First-principles data

* Ta [Im-3m, no. 229], under (110)[1-11] shear, all other stress components relaxed: RPBE (remark: the same calculation in r2SCAN missed its lab check) τ_ideal (true shear stress, first peak) 7.06 GPa
* BAs [F-43m, no. 216], under (111)[-1-12] shear, all other stress components relaxed: r²SCAN (remark: this method missed its lab check) τ_ideal (true shear stress, first peak) 30.1 GPa, normalized ideal shear strength τ_max/G 0.245
* AlN [P6_3mc, no. 186], wurtzite-type, sheared along [1-100] on (0001) with the remaining stresses relaxed to zero: RPBE (remark: the same calculation in r2SCAN missed its lab check) τ_ideal (true shear stress, first peak) 19.6 GPa
* MoSi2 [I4/mmm, no. 139], C11b, [100](013) shear, all other σij = 0: RPBE (remark: the same calculation in r2SCAN missed its lab check) τ_ideal (true shear stress, first peak) 26.5 GPa
* ZrB2 [P6/mmm, no. 191], structure type AlB2, shear plane (10-11), shear direction [-12-10], other σij = 0: RPBE (remark: the same calculation in r2SCAN missed its lab check) τ_ideal (true shear stress, first peak) 43.5 GPa
* RuAl [Pm-3m, no. 221], under (110)[1-11] shear, all other stress components relaxed: PBEsol (remark: the same calculation in r2SCAN missed its lab check; in r2SCAN an instability sets in before the peak) τ_ideal (true shear stress, first peak) 17.9 GPa
* TaN [P-6m2, no. 187], structure type WC, shear plane (11-22), shear direction [-1-123], other σij = 0: r²SCAN (remark: this method missed its lab check) τ_ideal (true shear stress, first peak) 74.7 GPa, normalized ideal shear strength τ_max/G 0.249
* Si [Fd-3m, no. 227], under (111)[1-10] shear, all other stress components relaxed: HSE06 on r²SCAN geometries (remark: the same calculation in r2SCAN missed its lab check; a rough estimate, from a coarse k-mesh) ideal shear strength (estimated at the r2SCAN peak strain) 10.1 GPa